Simulation summary

DFT-PBE run on TiTaN2 in #8 finished: mean density of states in a window of roughly ±0.2 eV centred on EF = 0.615 states/eV per atom
PET-OMat-S (machine-learned potential) run on NiPtSi in #194 finished: stiffness matrix element C44 = 71.17 GPa
AM05 run on AgNi4Zr in #216, on the lattice of ZrNi4Zn finished: mean density of states in a window of roughly ±0.2 eV centred on EF = 0.637 states/eV per atom
BLYP run on hcp Sn in P63/mmc, at 3 GPa (remark: doubtful) finished: avg. Fermi velocity vF = 11.65 10⁵ m/s
DFT-PBE run on Al4GaInN6 in #8, -3% biaxial strain in the (010) plane, other dimensions held finished: nearest-neighbor distance averaged over all atoms = 1.886 Å, d_min(In–first shell) = 2.060 Å, maximum first-shell bond length around indium = 2.114 Å
PBE0@PBE run on orthorhombic tridymite (silicon dioxide) in #20, +0.5% uniaxial strain along [100] finished: calculated band gap = 8.09 eV [observed: unstrained SiO2 (phase not stated): band gap 9.0 eV (300 K)]
DFT-PBE run on antimony tritelluride (Sb2Te3), freestanding sheet finished: electron affinity = 4.34 eV
DFT-PBE run on Ru3Rh in Pm-3m finished: mean density of states in a window of roughly ±0.2 eV centred on EF = 1.013 states/eV per atom, avg. Fermi velocity vF = 6.014 10⁵ m/s